Simulation summary

| crystal | space group | case | theory | remark | result | experimental value |
|---|---|---|---|---|---|---|
| Hf<sub>6</sub>In<sub>2</sub>S | Fm-3m | (111) facet, thickness t = 15.8 Å | r2SCAN | - | surface energy γ 2.04 J/m2 | - |
| PdSe<sub>2</sub> | P2<sub>1</sub>/c | point defect Co<sub>Pd</sub>, 1-in-12 replacement | HSE06 | - | theoretical gap between the highest occupied and lowest unoccupied levels 0.000 eV | - |
| NaFeH<sub>3</sub> | P6<sub>3</sub>/mmc | - | HSE06 | doubtful: the cell's symmetry or starting geometry may have kept it from a lower structure | near-Fermi-level density of states (DOS, window half-width ≈ 0.4 eV) 0.186 states/eV per atom; DOS spin polarization near E<sub>F</sub> -44.19 %; largest single-site spin moment (m<sub>max</sub>) 2.502 μ_B | - |
| EuGa<sub>2</sub>Al<sub>2</sub> | I4/mmm | - | HISS | - | near-Fermi-level density of states (DOS, window half-width ≈ 0.4 eV) 0.250 states/eV per atom; DOS spin polarization near E<sub>F</sub> 15.75 %; largest single-site spin moment (m<sub>max</sub>) 6.990 μ_B | - |
| Sc<sub>4</sub>InGeC<sub>2</sub> | P-6m2 | neutral point defect Ge<sub>C</sub>, 32-atom cell, chemical potentials of the pure elements | LDA | doubtful: it includes the strain energy of another functional's geometry | formation energy E<sub>f</sub> 1.45 eV | - |
| LiAlSi2O6 | C222 | - | SevenNet-0 (machine-learned potential) | - | ΔH<sub>f</sub> -2.85 eV per atom | LiAlSi2O6 (α-spodumene, C2/c): formation enthalpy = -729.2 kcal/mol (298 K) |
| 1T-TaS2 | P-3m1 | - | r2SCAN+D3(BJ) | - | a-axis lattice constant 3.364 angstrom; length of lattice vector c 5.922 angstrom; volumetric mass density 7.011 g/cm3; mean NN distance 2.465 angstrom; average layer-to-layer distance 5.922 angstrom | a = 3.36, c = 5.9 Å (1T, 298 K, powder X-ray diffraction), density = 7.1 g/cm³ (1s, pycnometry) |
| V<sub>2</sub>MoMn | - | film, in (110) orientation,, roughly 8 angstroms thick | HSEsol | - | near-Fermi-level density of states (DOS, window half-width ≈ 0.2 eV) 0.702 states/eV per atom | - |
| Ta5Mo4 | I4/mmm | (100) surface, 9.6 Å film | r2SCAN | - | mean NN distance 2.690 angstrom; slab thickness between the outermost nuclei 8.174 angstrom; smallest interatomic separation 2.574 angstrom | - |
| Ta<sub>2</sub>MoSi<sub>2</sub>C<sub>5</sub> | P3m1 | neutral point defect C<sub>Mo</sub>, 40 atoms/cell | HISS | - | near-Fermi-level density of states (DOS, window half-width ≈ 0.4 eV) 0.254 states/eV per atom | - |
| Hf<sub>2</sub>SnSe<sub>5</sub>Te | Cm | nanosheet, 2-layer-thick film | rVV10 | - | near-Fermi-level density of states (DOS, window half-width ≈ 0.2 eV) 0.272 states/eV per atom | - |
| Zr3TiNb3N8 | R-3m | - | HSE06 | - | near-Fermi-level density of states (DOS, window half-width ≈ 0.4 eV) 0.287 states/eV per atom | - |
| TiNbMo2N4 | P-6m2 | - | r2SCAN | - | theoretical bandgap energy 0.00 eV | - |
| CdI2-type ZrTe<sub>2</sub> | - | point defect Ru<sub>Zr</sub>, 1-in-9 replacement | r2SCAN+rVV10 | - | energy of substitution 3.42 eV | - |
| Ba<sub>2</sub>ZnAsSb | P2<sub>1</sub>/m | neutral point defect v<sub>As</sub>, 30-atom cell, chemical potentials of the pure elements | r2SCAN | - | formation energy E<sub>f</sub> 2.75 eV | - |
| Nb<sub>4</sub>N<sub>5</sub> | I4/m | - | WC | - | near-Fermi-level density of states (DOS, window half-width ≈ 0.4 eV) 0.248 states/eV per atom | - |